First-principles data

| compound | space group | system | theory | remark | result |
|---|---|---|---|---|---|
| AgCuAl | Imma | - | PET-OMAD-S (machine-learned potential) | without LO-TO splitting | top zone-centre optical mode 475 1/cm |
| Fe2ZnAl | I4/mmm | spins alternating (110) planes | HSE12 | - | calculated band-gap energy 0.00 eV |
| Fe8PtNi | P3m1 | - | DFT (PBEsol) | - | ΔH_f 0.18 eV/atom |
| C7H5IO2 | P2_1, #4 | - | HSE06+D3(BJ) | - | lowest Γ-point phonon frequency excluding acoustic modes (imaginary reported as negative) 26.34 1/cm |
| Hf3NbO8 | Cmmm | +4.5% uniaxial strain along [010] | r2SCAN meta-GGA | - | density of states within about 0.4 eV of the Fermi energy 0.397 states/eV per atom; tension-positive uniaxial stress 21.27 GPa |
| In3AlGa2P3Sb3 | P31m, #157 | ordered P31m structure with 67% unlike-atom pairs | HSE06 hybrid DFT | - | cell parameter a 7.355 Å; c lattice constant 6.985 Å; mass density 4.917 g/cm3; ⟨d_NN⟩ 2.491 Å |
| ScF3 | P6_3/mmc, #194 | - | DFT (PBEsol) | - | CBM effective mass 3.18 m_0 |
| Rh5Cu2 | Immm, #71 | - | DFT (PBEsol) | - | mean atomic volume 13.0 Å³ per atom |
| Fe2Ni7 | P-62m, #189 | - | optPBE-vdW | - | density of states within about 0.2 eV of the Fermi energy 0.926 states/eV per atom; DOS spin polarization near E_F -61.66 %; largest local magnetic moment (spin contribution) 2.647 μ_B |
| Mn3Si | P6_3/mmc, #194 | 120° spin structure | DFT-LDA | doubtful: it includes the strain energy of another functional's geometry | energy relative to the solution from a ferromagnetic initial guess -4.726 meV per Mn atom |
| InCoGaF6 | C2, #5 | - | r2SCAN meta-GGA | - | mean atomic volume 15.9 Å³ per atom |
| RhSbTe | Pmn2_1, #31 | - | LAK | - | optical reflectivity at a wavelength of 589 nm 51.84 %; RI at 589 nm 4.837; extinction coefficient k at 589 nm 2.471; RI at 193 nm 1.507; extinction coefficient k at 193 nm 1.673 |